Computed values

Crystal & Symmetry & Case & Theory & Remark & Result \\
\hline
NbTaHf$_2$C$_4$ & C2/m & +3% biaxial strain in the (001) plane & MACE-MPA-0 (machine-learned potential) & - & E$_{strained}$ − E$_{unstrained}$ 42.93 meV/atom; mean in-plane normal stress in the tension-positive convention 18.15 GPa \\
Al$_3$P$_2$As & Imm2 & +2.4% biaxial strain in the (001) plane & GFN1-xTB (tight binding) & - & E$_{strained}$ − E$_{unstrained}$ 6.887 meV/atom; mean in-plane normal stress in the tension-positive convention 2.081 GPa \\
RuLuB & P-62m & -2% biaxial strain in the (0001) plane & PET-OMAD-S (machine-learned potential) & - & E$_{strained}$ − E$_{unstrained}$ 8.680 meV/atom; mean in-plane normal stress in the tension-positive convention -5.145 GPa \\
Sn$_4$S$_5$Se$_3$ & Cm & -1.5% biaxial strain in the (001) plane, other dimensions held & PET-OMat-S (machine-learned potential) & - & E$_{strained}$ − E$_{unstrained}$ 3.395 meV/atom; mean in-plane normal stress in the tension-positive convention -1.491 GPa \\
ε-dititanium nitride & P4$_2$/mnm & -1.6% biaxial strain in the (001) plane & GFN1-xTB (tight binding) & - & E$_{strained}$ − E$_{unstrained}$ 5.326 meV/atom; mean in-plane normal stress in the tension-positive convention -4.494 GPa \\
MgZnCl4 & P-4m2 & -1% uniaxial strain along [110] & LDA & - & E$_{strained}$ − E$_{unstrained}$ 0.069 meV/atom; uniaxial tensile stress (negative in compression) -0.097 GPa \\
RuCaBaO$_4$ & I4mm & -3% biaxial strain in the (001) plane & CHGNet 0.3.0 (machine-learned potential) & - & E$_{strained}$ − E$_{unstrained}$ 12.17 meV/atom; mean in-plane normal stress in the tension-positive convention -4.801 GPa \\
Cd$_6$S$_3$Se$_2$Te & P3m1 & +0.75% biaxial strain in the (0001) plane & Stillinger-Weber (force field) & - & E$_{strained}$ − E$_{unstrained}$ 1.087 meV/atom; mean in-plane normal stress in the tension-positive convention 0.836 GPa \\
Ge$_3$N$_4$ (germanium nitride) & I-43d & +2.4% uniaxial strain along [110] & MACE-MPA-0 (machine-learned potential) & - & E$_{strained}$ − E$_{unstrained}$ 5.288 meV/atom; uniaxial tensile stress (negative in compression) 6.136 GPa \\
SiO2 & P1 & -2.4% biaxial strain in the (001) plane & PET-MAD-S 1.6 (machine-learned potential) & - & E$_{strained}$ − E$_{unstrained}$ 5.064 meV/atom; mean in-plane normal stress in the tension-positive convention -1.748 GPa \\
PtS$_2$ (platinum disulfide) & P-3m1 & -1% biaxial strain in the (0001) plane & LDA & - & E$_{strained}$ − E$_{unstrained}$ 2.922 meV/atom; mean in-plane normal stress in the tension-positive convention -2.837 GPa \\
SnCSi$_6$ & P-42m & +2.25% uniaxial strain along [001], other dimensions held & GGA-PBE & - & E$_{strained}$ − E$_{unstrained}$ 4.121 meV/atom; uniaxial tensile stress (negative in compression) 3.072 GPa \\
SnTiBa$_2$O$_6$ & P4/mmm & +1.5% biaxial strain in the (001) plane, other dimensions held & rigid-ion Morse (force field) & - & E$_{strained}$ − E$_{unstrained}$ 6.518 meV/atom; mean in-plane normal stress in the tension-positive convention 4.978 GPa \\
Al$_2$GaInO$_6$ & Cm & +3% biaxial strain in the (100) plane & GGA-PBE & - & E$_{strained}$ − E$_{unstrained}$ 14.84 meV/atom; mean in-plane normal stress in the tension-positive convention 7.064 GPa \\
YFe4Al8 & I4/mmm & +1.6% biaxial strain in the (001) plane, other dimensions held & GGA-PBEsol & doubtful & E$_{strained}$ − E$_{unstrained}$ 7.103 meV/atom \\
NiRuGeSi & P2$_1$/m & +3% biaxial strain in the (010) plane & PET-OMat-S (machine-learned potential) & - & E$_{strained}$ − E$_{unstrained}$ 20.27 meV/atom; mean in-plane normal stress in the tension-positive convention 8.075 GPa \\